tetragonal Zn2CrO4 [P4122]
functional: r²SCAN
density: 5.64 g/cm³
energy above competing phases: 54 meV/atom
cohesive energy: 4.38 eV/atom

Gd7ZrTa8O32 [C2]
functional: r²SCAN
density: 8.75 g/cm³
energy above competing phases: 24 meV/atom
cohesive energy: 7.39 eV/atom

hexagonal Y3Hf2Ge3 [P63/mcm]
functional: r²SCAN
density: 7.85 g/cm³
energy above competing phases: 86 meV/atom
cohesive energy: 5.38 eV/atom
states at Fermi level: 0.73 per eV per atom

rhombohedral NaBO2 (sodium metaborate) [R-3c]
functional: r²SCAN
density: 2.56 g/cm³
energy above competing phases: -30 meV/atom
cohesive energy: 5.66 eV/atom
experimental value: density 2464 kg/m³, or 2.464 g/cm³ (298 K)

cubic ZnAl7As8 [F-43m]
functional: r²SCAN
density: 3.89 g/cm³
energy above competing phases: 39 meV/atom
cohesive energy: 3.63 eV/atom
states at Fermi level: 0.31 per eV per atom

tetragonal YSi2 (yttrium disilicide) [P42/mmc]
functional: r²SCAN
density: 4.19 g/cm³
energy above competing phases: 91 meV/atom
cohesive energy: 5.04 eV/atom
states at Fermi level: 0.52 per eV per atom
experimental value: YSi2 (phase not stated): density 4.35 g/cm³ (pycnometry)

KGdAc2O4I2 [P4/mmm]
functional: r2SCAN+rVV10
density: 6.61 g/cm³
energy above competing phases: 84 meV/atom
cohesive energy: 5.74 eV/atom

tetragonal HfZnGa2 [P42/mmc]
functional: r²SCAN
density: 9.85 g/cm³
energy above competing phases: -6 meV/atom
cohesive energy: 3.80 eV/atom
states at Fermi level: 0.23 per eV per atom

monoclinic Ag8Cd3MnSn3SiTe12S4 [Pm]
functional: r2SCAN+rVV10
density: 5.73 g/cm³
energy above competing phases: 95 meV/atom
cohesive energy: 3.08 eV/atom

Mg3Cd5Hf4O16 [C2]
functional: r2SCAN+rVV10
density: 7.27 g/cm³
cohesive energy: 5.72 eV/atom

orthorhombic BiNb3O10 [Fddd]
functional: r²SCAN
density: 5.62 g/cm³
energy above competing phases: 208 meV/atom
cohesive energy: 5.80 eV/atom

monoclinic Co8(IO3F)(SO4)7 [Cm]
functional: r2SCAN+U
density: 4.07 g/cm³
energy above competing phases: 39 meV/atom

monoclinic Bi4As3Te [Pm]
functional: r2SCAN+rVV10
density: 8.43 g/cm³
energy above competing phases: 66 meV/atom
cohesive energy: 2.74 eV/atom
states at Fermi level: 0.38 per eV per atom

rhombohedral ThPI [R-3m]
functional: r²SCAN
density: 6.02 g/cm³
energy above competing phases: 71 meV/atom
cohesive energy: 5.00 eV/atom

Sn4B2O11 [P-1]
functional: r²SCAN
density: 5.73 g/cm³
energy above competing phases: 52 meV/atom
cohesive energy: 5.35 eV/atom

rhombohedral AgHg(BF4)F6 [R-3]
functional: r2SCAN+rVV10
density: 5.22 g/cm³
energy above competing phases: 12 meV/atom
cohesive energy: 3.18 eV/atom

hexagonal InGaO3 [P63/mmc]
functional: DFT-LDA
density: 6.89 g/cm³
energy above competing phases: -4 meV/atom

triclinic Zr2SnO5 [P-1]
functional: r²SCAN
density: 5.91 g/cm³
cohesive energy: 6.71 eV/atom

rhombohedral LuYO3 [R-3]
functional: r²SCAN
density: 7.32 g/cm³
energy above competing phases: 47 meV/atom
cohesive energy: 7.18 eV/atom

Bi2Te3 [Pnma]
functional: r2SCAN+D4
density: 7.47 g/cm³
energy above competing phases: 47 meV/atom
experimental value: Bi2Te3 (tellurobismuthite, Bi2Te2S type, R-3m): density 7.862 g/cm³ (298 K, X-ray diffraction)

arsenolite (arsenious oxide) [Fd-3m]
functional: r2SCAN+rVV10
density: 4.03 g/cm³
energy above competing phases: 8 meV/atom
cohesive energy: 4.23 eV/atom
experimental value: density 3.865 g/cm³ (arsenolite (cubic), 298 K), cohesive energy 4.1007 eV per atom (arsenolite, 0 K)

hexagonal W2N (ditungsten nitride) [P63/mmc]
functional: r²SCAN
density: 17.38 g/cm³
energy above competing phases: 73 meV/atom
states at Fermi level: 0.53 per eV per atom
experimental value: W2N (cubic, Fm-3m): density 17.8 g/cm³ (298 K)

Rb2Ni2C6O15 [R-3c]
functional: r2SCAN+U
density: 2.91 g/cm³
energy above competing phases: 57 meV/atom

orthorhombic Ir2Ga3 [Immm], NSP calculation
functional: r²SCAN
density: 13.89 g/cm³
cohesive energy: 4.93 eV/atom
states at Fermi level: 0.196 per eV per atom

rhombohedral Hf2PS2 [R-3m]
functional: r2SCAN+rVV10
density: 7.36 g/cm³
energy above competing phases: 37 meV/atom
cohesive energy: 6.24 eV/atom
states at Fermi level: 0.27 per eV per atom

RuPtSn2 [P-3m1]
functional: r²SCAN
density: 11.31 g/cm³
energy above competing phases: 72 meV/atom
cohesive energy: 4.92 eV/atom
states at Fermi level: 0.44 per eV per atom

tetragonal CoRhZnTe [P-4m2]
functional: r²SCAN
density: 7.94 g/cm³
energy above competing phases: 198 meV/atom
cohesive energy: 3.64 eV/atom
states at Fermi level: 0.28 per eV per atom

cubic Ba12Ga3O4 [Im-3]
functional: r2SCAN+rVV10
density: 5.03 g/cm³
energy above competing phases: 23 meV/atom
cohesive energy: 3.83 eV/atom
states at Fermi level: 0.44 per eV per atom

triclinic CaPbBi2Mn4Al2O16 [P1]
functional: r2SCAN+U+rVV10
density: 6.31 g/cm³
energy above competing phases: 26 meV/atom

monoclinic Ta15SnGeC14 [P21/m]
functional: r²SCAN
density: 13.69 g/cm³
energy above competing phases: 40 meV/atom
cohesive energy: 8.13 eV/atom
states at Fermi level: 0.32 per eV per atom

In2Se [R-3m]
functional: r2SCAN+rVV10
density: 6.43 g/cm³
cohesive energy: 3.02 eV/atom
states at Fermi level: 0.32 per eV per atom
experimental value: In2Se (phase not stated): density 6.17 g/cm³

monoclinic Mg4Sc5In3S16 [P2]
functional: r2SCAN+rVV10
density: 3.21 g/cm³
energy above competing phases: 16 meV/atom
cohesive energy: 4.72 eV/atom